4H-SiC(0001), with one OH on each top Si atom, recoil ejection of H from the surface, kick along the outward normal to the H atom, which has 1 H-O bond to the surface and is outermost, 0.98 nm² cell at 0 K | HSE06 on r2SCAN geometries (remark: not checked against measurements) | energy cost of removing a neutral hydrogen atom with all atomic positions fixed: 5.43 eV
the product complex of the gas-phase ligand exchange Ti(CH3)Cl3 + Zn(C2H5)2 → Ti(C2H5)(CH3)Cl2 + Zn(C2H5)Cl, singlet | ωB97X-D3(BJ) | Zn–Cl distance (bond formed in the reaction): 2.31 Å | MBO of the Zn–Cl bond that forms in the reaction: 0.52
diffusion of the Si self-interstitial along the coincidence interface of tetragonal MoSi2(110) with Ti-terminated TiN(111), near-coincidence 4:9 cell, rotated through 0.1°, TiN layer under 0.9% and 0.6% in-plane strain | PBEsol (remark: the same calculation in r2SCAN missed its lab check; an idealized interface; may depend on the cell's width) | migration barrier in the easiest direction minus the bulk's, plus the segregation energy: -1.07 eV
Ru(acac)3* → Ru(acac)2* + acac* on Si-precovered Ru(0001) (12.6 Si/nm²), 1.59 nm² cell, acac: acetylacetonate | harmonic transition-state theory on RPBE//rev-vdW-DF2 (remark: the layer has a lower arrangement that the search missed; the search may have missed a lower arrangement of the layer; the path may rise further; only an estimate, as no saddle converged; may be too fast, as any rise to the separated fragments isn't counted) | log10 γ at 300 °C, γ = reaction probability per gas-surface collision: -26.6
rutile GeO2, Zn on the Ge site, charge -1, spin 1/2, about D2h symmetry, nucleus: Ge with 6 O at 1.84 to 1.93 Å, 2.87 Å from the atom with the most spin, mean of 2 alike | DD-PBE0 on HSE06 geometries | ⁷³Ge quadrupolar coupling constant: -23.9 MHz | atomic spin population (Voronoi partitioning): -0.003 electrons
amorphous In2O3, In atom (bonded to 5 O; 3.18 Å from the defect) at interstitial H (charge +1; as a hydroxyl; nearest metals In at 2.6 Å, In at 2.7 Å, In at 2.8 Å, In at 2.9 Å and In at 2.9 Å) | HSE06 on r2SCAN geometries (remark: such values missed their lab check, which had only other elements; a learned potential made the glass) | ¹¹⁵In quadrupolar coupling constant C_Q: -329 MHz
CrSi2 in P6222, C40 structure, in shear on (11-21) along [1-100], other stresses relaxed | r²SCAN (remark: this method missed its lab check) | ideal shear strength (ISS) taken as the first peak in true stress: 26.0 GPa | normalized ideal shear strength τ_max/G: 0.139
clean C54-TiSi2(001), C atom (bonded to 3 H and C; one of 8 alike) of intact adsorbed Ta(NtBu)(NEt2)3, coverage 0.64 × 10¹⁴ cm⁻² | PBEsol ΔSCF on r2SCAN+rVV10 geometries (remark: not checked against measurements; the thin slab distorts; the surface is metastable, as it has a lower form; partly dissociated, with a bond stretched by over 18%; at best metastable, as a reacted form is lower; a bond of the surface opens; the hole is probably overscreened in this small cell; a charge-transfer final state, so the main line may lie higher) | core-level C 1s binding-energy shift (relative to C bonded to 3 H and C in gaseous Ta(NtBu)(NEt2)3, a mean over 8 such atoms, after adding the adsorbate-free surface's work function): -0.56 eV
diamond-cubic Ge in Fd-3m, C on Ge's site next to N on Ge's site, at the measured lattice, charge -1, C3v symmetry, local vibrational mode: the highest of 3, 2-fold degenerate | PBEsol (remark: the cell may be too small) | harmonic wavenumber for a supercell of 64 lattice sites with single-k-point sampling: 686 cm-1
wurtzite-type Al0.67Sc0.33N(0001) capacitor with Ti-terminated TiN(111) electrodes at zero bias, 8 cation planes thick, ordered alloy with zigzag chains of the rarer cation, rock-salt TiN strained to fit the film, abrupt single-domain model, with Mo in place of the metal of the electrode's first plane at its top interface, polarized away from the top interface, at the interface that the polarization points away from | r2SCAN+rVV10 (remark: not checked against measurements; the electrode is strained by up to 5.6%; an electrode reconstructed) | Sc(film)–Mo(electrode) contacts per unit interface area: 14.5 per nm² | shortest distance from a film scandium atom to an electrode molybdenum atom: 2.71 Å | mean interfacial bond length between film Sc and electrode Mo: 3.19 Å
Mo2C in Pbcn, Os impurity, element-rich limits at μi = μi(pure element) or where a vacancy formation energy reaches zero, other compounds neglected | PBEsol on r2SCAN geometries (remark: not checked against measurements) | Q_int (equilibrium, Mo-rich, from the most stable site): 5.63 eV | Q_int (equilibrium, C-rich, from the most stable site): 5.93 eV
hafnon (HfSiO4), Sc on the Hf site, charge 0, spin 1/2, about C1 symmetry, nucleus: O with 1 Si at 1.65 Å and 2 Hf at 2.18 to 2.27 Å, 2.45 Å from the atom with the most spin | r2SCAN on HSE06 geometries (remark: a lower, rearranged state exists) | ¹⁷O quadrupolar coupling constant CQ: 2.80 MHz | atomic spin population (Voronoi partitioning): 0.206 electrons
α-cristobalite SiO2(101) with a single-silanol density of 4.9 nm⁻², band of the O-H stretch of OH bonded to Hf (the 2nd highest in wavenumber of 3 such; one mode per cell) at the reacting site before the step Hf-O-H* + GaMe3 → Hf-O-GaMe2* + CH4 (earlier: HfCl4 binds at O-H and loses Cl as HCl, then H2O replaces the grafted group's Cl with OH, releasing HCl (three times)), cell area 1.6 nm² | r2SCAN+rVV10 | average length of the bonds undergoing the stretching vibration: 0.959 Å | axial component of the bond's Cartesian interatomic force constant: 51.2 eV/Å²
a bilayer of ZrSSe (Se-Zr-S from the bottom) on ZrS2 in AbC BaC stacking, sites lettered from the bottom, anions in capitals, strained to a common lattice | rev-vdW-DF2 with spin-orbit coupling (remark: not checked against measurements) | absolute Γ-point VBM position (referenced to the vacuum above): -5.835 eV | proportion of the valence-band-edge state localised in layer 1 from the bottom: 0.00 % | proportion of the valence-band-edge state localised in layer 2 from the bottom: 100 % | E_CBM at M w.r.t. the vacuum above the top surface: -5.511 eV | fraction of the CBM state localized on layer 1 from the bottom: 98 % | fraction of the CBM state localized on layer 2 from the bottom: 2 %
AlH(CH3)2* → Al(CH3)2* + H* on Br-precovered, Al-terminated Al3Ti(110) (8.6 Br/nm²), surface cell area 1.4 nm² | RPBE//rev-vdW-DF2 (remark: the surface itself rearranges; the layer rearranges into a lower form than its reference; an adsorbed state may be short-lived; the layer has a lower arrangement that the search missed; counts from the reactant's rearranged layer; may include a further rebuilding of the surface; a lower path, on which other bonds change too, may exist) | intrinsic activation energy of the surface step, from the adsorbed reactant: 0.31 eV
reaction Ni(dmap)2(g) + 2 Al(CH3)3(g) + H2(g) → Ni(s) + 2 Al(dmap)(CH3)2(g) + 2 CH4(g), dmap: 1-dimethylamino-2-propoxide | RPBE//rev-vdW-DF2 (remark: this method missed its lab check, putting depositions too far uphill) | electronic energy change of the reaction, ΔE: -5.18 eV | reaction Gibbs energy at 200 °C with all gaseous species at partial pressures of 1 bar: -4.70 eV | reaction Gibbs energy at 300 °C with all gaseous species at partial pressures of 1 bar: -4.65 eV | reaction Gibbs energy at 400 °C with all gaseous species at partial pressures of 1 bar: -4.59 eV